Computed values

formula, system, theory, remark, shortest bond length Sb-Si [Å], longest bond length Sb-Si [Å], bond length Sb-Sb [Å], height above the adsorbate-free surface's top heavy atom [Å]
α-cristobalite SiO2(101) with 4.9 single silanols per nm², "Sb atom (in C8H23OSb2Si2; bonded to 2 Si and Sb) of the adsorbed product of the step O-Sb(OEt)2* + Sb(SiMe3)3 → O-Sb(OEt)(Sb(SiMe3)2)* + SiMe3(OEt) (earlier: Sb(OEt)3 binds at O-H and loses OEt as EtOH), coverage 0.61 per nm²", r²SCAN+rVV10, the product may have lower forms, 2.58, 2.59, 2.82, 2.2